When near-surface N out-diffusion in Cu(100) (nitrogen at 1.7 atoms per nm², moving from its lowest energy minimum at depths of 2.15 to 4.3 Å to its lowest at depths up to 2.15 Å) is calculated with RPBE on rescaled rev-vdW-DF2 geometries, the overall barrier (without zero-point energy) is 0.89 eV. When HexSH adsorbed on amorphous SiO2 with 4.1 Si-CH3 per nm² (adsorbed as the whole molecule, 0.69 per square nanometre) is calculated with HSE06-D3//r²SCAN+rVV10 (remark: not checked against measurements; one small patch, and a learned potential made the glass), the adsorption energy (negative if bound) is -0.74 eV. When an interstitial titanium atom in monoclinic HfO₂ (P2₁/c) (net spin moment: 1 μB for charge -1, 0 μB for charge -2) is calculated with DD-r²SCAN (remark: such values missed their lab check), the vertical photoionization energy (electron release from charge -2) is 1.21 eV. We ran r²SCAN (VASP) on Sb_As at the ESF on the (111) plane in AsGa (F4̄3m) (defect charge 0, its bulk site taken as zero) (remark: not checked against measurements) and found that its site energy (1.2 Å from the fault's middle towards the cation face, in cubic stacking) is -0.008 eV, its site energy (2.0 Å from the fault's middle towards the anion face, in hexagonal stacking) is -0.019 eV, its site energy (4.5 Å from the fault's middle towards the cation face, in hexagonal stacking) is -0.018 eV, its site energy (5.3 Å from the fault's middle towards the anion face, in cubic stacking) is -0.008 eV and its site energy (8.6 Å from the fault's middle towards the anion face, in cubic stacking) is 0.000 eV. When the reaction [C2H5O]* + MoOCl4 → Cl* + [C2H5O]MoOCl3 at a full inhibitor layer of ethanol (bound by EtOH + OH* → C2H5O* + H2O; 5.4 per nm²), less one molecule per cell, on OH-terminated amorphous Al₂O₃ (7.2 OH nm⁻²) (cell footprint 1.11 nm²) is calculated with rev-vdW-DF2//r²SCAN+rVV10 (remark: not checked against measurements; in the adsorbed product the ligand only bridges to the surface; one patch of a glass that a learned potential made; the slab has a lower form), the reaction energy (from the separated reactants to the adsorbed products) is -0.44 eV. When a 5-layer stack of WS2 in AbA BcB CbC BcB AbA stacking (sites lettered from the bottom, anions in capitals) is calculated with rev-vdW-DF2 with spin-orbit coupling (remark: not checked against measurements), the valence band maximum relative to the vacuum above (at Γ) is -5.308 eV, the share of the valence band maximum on layer 1 from the bottom is 5 %, the share of the valence band maximum on layer 2 from the bottom is 26 %, the share of the valence band maximum on layer 3 from the bottom is 38 %, the share of the valence band maximum on layer 4 from the bottom is 26 % and the share of the valence band maximum on layer 5 from the bottom is 5 %. We ran HSE06-D3(BJ)//r²SCAN+rVV10 on the reaction Cl* + H* → HCl(g) (recombinative desorption) at neighbouring atoms of two dimers in one row (Ge-Cl and Ge-H) on otherwise H-covered Ge(001)-2×1, with one P atom as the first atom's partner in its dimer (no H on P, 2.56 nm² cell) (remark: r2SCAN+rVV10 missed its lab check on barriers; no saddle was found) and found that its activation barrier is 2.24 eV. We ran r²SCAN-D4//PBE0-D3(BJ) on the gas-phase reaction IrH(CO)4 → IrH(CO)3 + CO (remark: not checked against measurements) and found that its reaction enthalpy at 298 K is 129.1 kJ/mol.